DFT results

Within HSE06@PBE, the Ga2PAs (11-20) surface (P3m1, #156) (7.8 Å thick film) is found to have an electron affinity of 3.55 eV.
Ta(Ti) in Ba2TiRuO6 (Fm-3m, #225) (1 of 4 replaced) was studied in BLYP (remark: doubtful: it includes the strain energy of another functional's geometry), where its substitution energy E_sub equals -0.29 eV.
Within GGA-PBE, the AuNiSb2 (11-20) surface (P-3m1, #164) (6.3 Å thick film) is found to have a surface energy per unit area of 0.67 J/m².
Within r²SCAN, the WZ InP (11-20) surface (4.2 Å thick film) is found to have a VBM depth below vacuum of 5.80 eV. Measurements on InP (F-43m) find an ionisation energy of 5.85 eV.
A thin (001)-oriented layer of Co2Ni2Cu (thickness: approx. 12 Å, indexing: ordered cell, substitution: Ru for outermost Co) was studied in GGA-PBEsol, where its calculated band gap equals 0.00 eV.
Ga4Te3SSe2 (P1, #1) was studied in GGA-PBEsol, where its volumetric mass density equals 5.183 g/cm3, its average nearest-neighbor distance equals 2.449 Å, its a equals 6.823 Å, its b-axis length equals 6.960 Å, its c equals 7.637 Å and its average nearest-neighbor distance around S (CN = 3) equals 2.378 Å.
the VWN2 (100) surface (Imm2, #44) (8.5 Å thick film) was studied in MACE-MPA-0 (machine-learned potential), where its surface energy per unit area equals 2.05 J/m².
Ti3CN2 (P-3m1, #164) was studied in r²SCAN, where its formation energy from the elements equals -1.67 eV per atom.